First-principles data

formula, space group, system, functional, remark, isotropic hyperfine constant a of yttrium-89 [MHz], ⁸⁹Y dipolar hyperfine coupling constant T (A∥ = A_iso + 2T) [MHz]
cubic Y2O3, Ia-3, "Ca on Y's site next to N on O's site, charge -1, spin 1/2, on the Y site with 6 O at a mean 2.28 Å, about C1 symmetry, nucleus: Y with 5 O at 2.25 to 2.37 Å and 1 N at 2.30 Å, 2.3 Å from the atom with the most spin", DD-PBE0 on HSE06 geometries, the isotropic part lacks core polarization, 7.88, -0.44